Calculations on HgK₂O₂ (I4/mmm) (-0.5% strain applied along the [110] axis) with PBEsol yield an average transverse strain of 0.077 %.
With PBE, we obtain for tetragonal ZrSrO₃ (-1% strain applied along the [110] axis) an average transverse strain of 0.189 %.